According to r2SCAN, Ge2Si (P3m1) has a volume of 21.8 Å³ per atom.
According to r²SCAN+D3(BJ)-ATM+SOC, the yttrium scandium indium nitride YScIn₂N₄ (I4/mmm) (pressure: 8 GPa) has a volume of 12.3 Å³ per atom.